1. Ga1 P1, Ta_Ga, charge 0, spin 1, about Td symmetry, nucleus: Ta with 4 P at 2.42 to 2.43 Å, part of the defect and with the most spin: PBEsol on HSE06 geometries (remark: transition-metal guests' couplings missed their lab check; the orbital term is left out, and may be large; the isotropic part lacks core polarization) anisotropic hf constant b(¹⁸¹Ta) (defined by A∥ = a + 2b) 0.00 MHz
2. bixbyite In2O3 in Ia-3, N_O-Mo_In, charge +1, spin 1/2, on the In site with 6 O at a mean 2.19 Å, about C1 symmetry, nucleus: In with 6 O at 2.12 to 2.24 Å, 3.95 Å from the atom with the most spin: r²SCAN on HSE06 geometries quadrupolar coupling constant C_Q of ¹¹⁵In -118 MHz, spin-up minus spin-down electron count in the atom's Voronoi cell 0.004 electrons
3. InSb (F-43m) with Cd on 6.25% of the In sites (9.0×10²⁰ cm⁻³), periodic array of neutral dopants, at the undoped r2SCAN+rVV10 lattice, no spin-orbit coupling: LAK on r²SCAN geometries (remark: the same calculation in HSE06 missed its lab check) absorption-edge blueshift 0.592 eV, m*_h,opt 0.406 m₀, bare plasma energy 1.75 eV
4. O elimination from adsorbed IrO(cod), giving Ir(cod)* and O*, on Ir(100), cod: 1,5-cyclooctadiene: harmonic transition-state theory on r²SCAN+rVV10//rev-vdW-DF2 (remark: the same calculation in rev-vdW-DF2 missed its lab check on barriers) log10 k_fwd (s⁻¹) at 200 °C 8.5, log10 k_fwd (s⁻¹) at 300 °C 9.3, log10 k_fwd (s⁻¹) at 400 °C 9.9, base-10 logarithm of the per-site reverse rate constant in s⁻¹ at 300 °C and unit coverages 5.5
5. Si-substituted α-Ga2O3 (R-3c) ([Si] = 2.6×10²¹ cm⁻³, 6.25% of Ga sites), neutral dopants in a periodic supercell, undoped r2SCAN lattice parameters, without SOC: TASK on r²SCAN geometries (remark: not checked against measurements) Fermi level relative to the conduction band minimum in the rigid-band model of the undoped host with the same number of electrons 1.726 eV, g(E_F) of the undoped host in the rigid-band model at equal electron concentration 3.1e+21 per eV per cm³
6. non-crystalline In–Ga–Zn oxide with [In]:[Ga]:[Zn] = 2:1:1, O atom (bonded to 2 In and 1 Ga; to 3 In and 1 Ga without the defect; 1.73 Å from the defect) at interstitial H (charge -1; as a hydroxyl; nearest metals Ga at 2.4 Å, In at 2.5 Å, Ga at 2.7 Å, Zn at 2.7 Å and In at 2.7 Å): DFT-r2SCAN (remark: such values missed their lab check; a learned potential made the glass; metals trap two of the electrons, and in HSE06 such forms are almost never as stable as charge +1; includes a lasting rearrangement of the glass) C_Q(¹⁷O) -3.74 MHz, quadrupole asymmetry parameter η 0.79
7. CH3CCHC(CH2)O adsorbed on Al-terminated Ni2Al3(10-11): optB88-vdW//rev-vdW-DF2 (remark: the same calculation in rev-vdW-DF2 missed its lab check) formation energy (gas-phase references: CH4, H2O, H2) 3.12 eV
8. low-cristobalite SiO2(101) (single-silanol coverage: 4.9 nm⁻²), band of the Hf-O stretch of O bonded to C and Hf (mixed with the Hf-C stretch of CH3 bonded to Hf; one mode per cell) at the reacting site after the step O-H* + Hf(MeCp)2Me(OMe) → O-Hf(MeCp)Me(OMe)* + MeCpH, 1.6 nm² supercell: rev-vdW-DF2 (remark: not checked against measurements; the product may have lower forms) IR intensity per cell from the dynamic dipole normal to the surface 3.7 km/mol
9. amorphous HfO2 and amorphous SiO2 between TiN(001) electrodes with 1.7 more O per nm², Ti atom (bonded to 5 N at 1.99 to 2.17 Å and 1 Cl at 2.69 Å; bonded to the added Cl; in the electrode's outer plane against the amorphous HfO2) at Cl on O's site (2.4 Å into the amorphous HfO2 from the electrode's outer plane) in a stack: DFT-r2SCAN (remark: one small model of the interface; the stack has a lower, rebuilt form; includes a wider rearrangement of the stack) titanium net charge from Bader partitioning of the ground-state density 1.83 e
10. MoP in P-6m2, free-standing 2.05 nm diameter [0001] nanowire, 73 atoms per repeat, as Mo37P36, 300 K, current along the wire: PBEsol on rescaled r²SCAN geometries (remark: not checked against measurements; functionals differ widely on its moments; its moments gain little, and may vanish with more k-points) ballistic conductance for a Fermi level shift of -0.2 eV 21.7 G₀, ballistic conductance for a Fermi level shift of -0.1 eV 17.6 G₀, ballistic conductance for a Fermi level shift of +0.1 eV 20.3 G₀, ballistic conductance for a Fermi level shift of +0.2 eV 18.5 G₀
11. gaseous tBu-amd, name: the neutral radical of the N,N'-di-tert-butylacetamidinato ligand: binary-encounter-Bethe (BEB) theory on G0W0 levels//ωB97X-D3(BJ) (remark: this method missed its lab check) peak total electron-impact ionisation cross-section 33.0 Å²
12. a shorted capacitor of wurtzite Al0.67Sc0.33N (0001) on Pt(111) and under Zr-ended ZrN(111), 8 cation planes thick, ordered alloy with zigzag chains of the rarer cation, fcc Pt and rock-salt ZrN strained to fit the film, abrupt single-domain model, polarized away from the top interface: PBEsol on r²SCAN+rVV10 geometries (remark: not checked against measurements) out-of-plane electric field E_film (negative if opposed to the polarization P) 6.5 MV/cm